We ran r2SCAN on a (10-10)-cut slab of TaPd3 (t_film ≈ 14 Å, surface ∥ parent {10-10}_hex, Ni replacing the outermost Pd) and found that its density of states N(E) averaged over approximately EF ± 0.2 eV is 0.525 states/eV per atom.

When Zr2Al2Si2C5 (#166) is calculated with PET-OMat-S (machine-learned potential), the VRH shear modulus G is 123.3 GPa, the isotropic Young's modulus in the Voigt–Reuss–Hill (VRH) scheme is 302.6 GPa, the elastic stiffness c11 is 359.7 GPa, the elastic stiffness c12 is 128.9 GPa, the elastic stiffness c13 is 104.6 GPa and the elastic stiffness c33 is 285.0 GPa.

We ran r2SCAN on a SrAuBi(110) slab (#216) (film thickness 12.5 Å) and found that its E_vac − E_VBM is 3.65 eV.

When a (0001)-cut slab of Gd2O3 (approximately 12 Å thick, with S on the outermost O sites) is calculated with LAK, the EA is 5.20 eV.

When a neutral F_i center in Mg3Zn5S5Se3 (#156) (calculated in a cell of 48 atoms) is calculated with LC-ωPBE, the theoretical largest energy gap near the Fermi level is 3.662 eV and the theoretical energy gap between occupied and unoccupied states is 0.000 eV.

We ran r²SCAN+D3(BJ)-ATM on a Sc_Ca center (4-fold site) in Ca4PdN2 (#63) (1 of 16 replaced) and found that its energy of substitution is -0.57 eV.

We ran DD-RSH-CAM on a Mn_Cu center (site 1 of 2) in Cu2InAlS3Se (#1) (1 of 8 replaced) (remark: doubtful: the moment doesn't fit the electron count, so bands are partly filled on this k-mesh) and found that its theoretical largest energy gap near the Fermi level is 1.856 eV, its theoretical energy gap between occupied and unoccupied states is 0.000 eV, its net magnetic moment of the simulation cell (spin only) is 4.75 μ_B and its maximum atom-resolved spin moment is 4.508 μ_B.

When Cu2SiO3 (#36) is calculated with r2SCAN (remark: doubtful: it relaxed to a cell whose proportions differ from the given one's by over 8%), the cell volume per atom is 11.9 Å³/atom.